hexagonal BN, N_B-N_B associate, at the measured lattice, charge -1, spin 1/2, about C1 symmetry, nucleus: B with 3 N at 1.46 to 1.49 Å, 2.5 Å from the atom with the most spin
functional: HSE06
remark: a lower, rearranged state exists; in a test radical the isotropic part was over 25% off the all-electron value
smallest-magnitude ¹¹B A-tensor principal component: 8.37 MHz
middle ¹¹B hyperfine tensor eigenvalue (ordered by magnitude): 9.37 MHz
largest-magnitude principal value of A(¹¹B): 13.9 MHz
core spin-polarisation contribution to the ¹¹B Fermi contact term: -0.84 MHz